First-principles data

In2C3N6 (C2/m), -3% uniaxial strain along [100]
functional: HSE
longest distance from C to its first shell of neighbours: 1.279 Å

V₅WN₆ (P6̄2m)
functional: GGA-PBEsol
bulk modulus: 370 GPa

Hg₃ZnSTe₃ (R3m), biaxially strained by +1.2% in the (112̄0) plane
functional: GGA-PBEsol
volume: 30.6 Å³ per atom

AcRhH₆ (R3̄m), biaxially strained by -3% in the (0001) plane
functional: HSE
lattice constant a: 4.644 Å
lattice constant c: 12.36 Å
density: 7.248 g/cm³
mean distance to the nearest neighbour: 1.756 Å
shortest distance from Rh to its first shell of neighbours: 1.636 Å
longest distance from Rh to its first shell of neighbours: 1.636 Å

RbLiSe (P4/nmm)
functional: GGA-PBEsol
volume: 25.8 Å³ per atom

Ba₃SrAg₄S₆ (Cm), same cell size and shape as Ba₃SrAg₄Se₆
functional: HSE
calculated band gap: 2.16 eV

TaMoN (P4/nmm)
functional: HSE
energy of formation: -0.86 eV per atom

Bi₂O₂Te (I4/mmm)
functional: r²SCAN
lowest optical phonon at the zone centre (negative if imaginary): 20.55 cm⁻¹

Ru₄AlSn₃ (Im3̄m)
functional: LDA
remark: doubtful: it includes the strain energy of another functional's geometry
energy of mixing from RuAl and RuSn in the Pm-3m structure: -0.602 meV/atom

KYRuH6 (F-43m)
functional: MACE-MPA-0 (machine-learned potential)
lowest optical phonon at the zone centre (negative if imaginary): 121.6 cm⁻¹

Ta₃MoSi₂C₂ (P3m1)
functional: r²SCAN
energy of formation: -0.48 eV per atom

BaCuZn₃ (I4mm), same cell size and shape as BaPtZn₃
functional: r²SCAN
resistivity times mean free path, ρλ (along c): 20.20 10⁻¹⁶ Ω m²

AlGa3P3As (R3m)
functional: PET-OMat-S (machine-learned potential)
remark: without LO-TO splitting
top optical phonon: 430 cm⁻¹

YScIn₂N₄ (C2/m), under biaxial strain of +2.4% in the (001) plane, other dimensions fixed
functional: HSE
calculated band gap: 2.48 eV

SiGe₈C (R3m)
functional: GGA-PBEsol
energy of formation: 0.27 eV per atom

ZrTaTiSi6 (P2)
functional: BLYP
density of states within about 0.2 eV of the Fermi level: 0.338 states/eV per atom

RbLiWO4 (I-4), -2.4% uniaxial strain along [001]
functional: LDA
remark: without LO-TO splitting
top optical phonon: 959 cm⁻¹

CuAg₂SnSe₄ (I4̄)
functional: LDA
remark: doubtful: it includes the strain energy of another functional's geometry
energy of formation: -0.16 eV per atom

K2LaAgI6 (P-3m1)
functional: GGA-PBEsol
lowest optical phonon at the zone centre (negative if imaginary): -30.93 cm⁻¹
mean electronic relative permittivity: 4.071
long-wavelength refractive index (mean over directions): 2.018
birefringence (extraordinary less ordinary index): 0.044

CsRbInGaO₄ (I4̄)
functional: r²SCAN
density: 5.186 g/cm³
mean distance to the nearest neighbour: 2.156 Å
lattice constant a: 6.054 Å
lattice constant c: 8.157 Å
mean distance from Ga to its 4 nearest neighbours: 1.854 Å
mean distance from In to its 4 nearest neighbours: 2.052 Å

ZrPt₂S₂Te₄ (P3m1)
functional: rVV10
lowest optical phonon at the zone centre (negative if imaginary): 24.17 cm⁻¹

MgAgPdAu (Pmmm)
functional: r²SCAN
density: 11.04 g/cm³
mean distance to the nearest neighbour: 2.831 Å
lattice constant a: 3.942 Å
lattice constant b: 4.064 Å
lattice constant c: 4.088 Å
mean distance from the Ag site to its 12 nearest neighbours: 2.851 Å

BaInO₆I (P312)
functional: HSE
energy of formation: -1.46 eV per atom

Sc₃Au₂Rh (P4/mmm)
functional: HSE
remark: doubtful: it includes the strain energy of another functional's geometry
energy of formation: -0.96 eV per atom